DFT results

Fe6CoPt2Ni (P4mm), (110) surface, 5.8 Å film
functional: r2SCAN
mean NN distance: 2.468 Å
z_max − z_min of the slab's atomic positions: 4.274 Å
shortest nearest-neighbor distance: 2.350 Å

MnAgAl2 (P4/mmm), (110)-oriented surface, 3.9 Å film
functional: MS-B86bl
WF: 4.23 eV

Pt3Sb2 (Ibam), (010)-oriented surface, 11.0 Å film
functional: HSE06
density of electronic states g(E) within roughly 0.2 eV on either side of the Fermi level: 0.399 states/eV per atom

Fe2Co2Pd, (101) film, about 11 Å thick (on the ordered crystal's own axes), with Mn for the outermost Co
functional: PBEsol
mean NN distance: 2.421 Å
thickness t measured between outermost atomic centres: 10.54 Å
first-neighbor distance from a substitutional site to the film's host atoms: 2.496 Å

LaGa3 (C2/m), (001)-oriented surface, 13.9 Å film
functional: HSEsol
remark: doubtful: it includes the strain energy of another functional's geometry
γ_surf: 1.15 J/m2

Ir2O2F3 (C2/c)
functional: BEEF-vdW
remark: doubtful: it includes the strain energy of another functional's geometry
E_f: -1.10 eV atom⁻¹

Pt2Cu5Ge (Pbam), (100)-oriented surface, 13.1 Å film
functional: PBEsol
density of electronic states g(E) within roughly 0.2 eV on either side of the Fermi level: 0.356 states/eV per atom

YMn2Ga4 (I4/mmm)
functional: PBEsol
B_0: 103 GPa